Calculated properties

Calculations on tetragonal AlCd2Pd2(001) (I4/mmm) with r²SCAN yield an E_surf of 0.79 J/m^2.

With r²SCAN, we obtain for monoclinic Fe2Pd5Pt2(31-3) (Cm) an E_surf of 1.65 J/m^2.

Calculations on monoclinic HfLi2Te3(10-1) (C2/m) with r²SCAN+rVV10 yield an E_surf of 0.44 J/m^2.

Calculations on the (212) surface of TiW2Au (P42/mmc) with r²SCAN yield an E_surf of 2.55 J/m^2.

With r²SCAN, we obtain for triclinic Nb12O44Sn7(010) (P-1) an E_surf of 0.99 J/m^2.

Calculations on monoclinic BeN4SiSnZn(230) (Pc) with r²SCAN (remark: may be polar) yield an E_surf of 1.92 J/m^2.

With r²SCAN, we obtain for monoclinic Al2N4SiZn(11-1) (Cm) (remark: may be polar) an E_surf of 2.54 J/m^2.

With r²SCAN, we obtain for the (103) surface of Nb2CoOsSn2 (I-42d) an E_surf of 2.05 J/m^2.

With r²SCAN, we obtain for orthorhombic CoFeP(112) (Pnma) an E_surf of 1.68 J/m^2.

With r²SCAN+rVV10, we obtain for trigonal Mg3Se6Si2(10-12) (P-31c) an E_surf of 0.60 J/m^2.

With r²SCAN, we obtain for cubic Ac3S4(211) (I-43d) an E_surf of 0.68 J/m^2.

With r²SCAN, we obtain for orthorhombic Al2BGaO6(121) (Pnma) an E_surf of 1.65 J/m^2.

Calculations on the (01-15) surface of Bi8Se9 (R-3m) with r²SCAN+rVV10 (remark: perhaps lowered by a distortion) yield an E_surf of 0.48 J/m^2.

With r²SCAN+rVV10, we obtain for tetragonal Ba40Bi16O15Ru(211) (I4mm) an E_surf of 0.53 J/m^2.

Calculations on the (311) surface of cubic cadmium thioindate (CdIn2S4) (Fd-3m) with r²SCAN+rVV10 (remark: may be polar) yield an E_surf of 0.78 J/m^2.

Calculations on hexagonal AgF2K(10-10) (P63/mmc) with r²SCAN yield an E_surf of 0.24 J/m^2.

With r²SCAN+rVV10, we obtain for the (10-10) surface of La2RuIr3 (P-3m1) an E_surf of 2.05 J/m^2.

With r²SCAN+U+rVV10, we obtain for triclinic Fe3Na2O6(001) (P-1) an E_surf of 0.80 J/m^2.

With r²SCAN, we obtain for tetragonal B2GeOs4ReTa2(210) (P4/mbm) an E_surf of 3.00 J/m^2.

Calculations on tetragonal AsZr3(120) (P42/n) with r²SCAN yield an E_surf of 1.76 J/m^2.

With r²SCAN, we obtain for the (010) surface of orthorhombic potassium cyanide (KCN) (Pmmn) an E_surf of 0.13 J/m^2.

Calculations on monoclinic Ge2K2O7Zr(101) (C2/c) with r²SCAN+rVV10 (remark: perhaps lowered by a distortion) yield an E_surf of 1.26 J/m^2.

Calculations on cubic Hf3Os8Sn2Ti3(321) (Pm-3m) with r²SCAN+rVV10 yield an E_surf of 3.12 J/m^2.

Calculations on trigonal Hf2LiS6Zr(0001) (P-31m) with r²SCAN yield an E_surf of 0.19 J/m^2.